Q: What does r²SCAN give for SiGe (100) covered by RuB2?
A: The interface energy per unit area is 1.19 J m⁻².

Task: estimate the r²SCAN result for Ti5Si3 on AlN(000-1).
Answer: interface energy per unit area 2.44 J m⁻²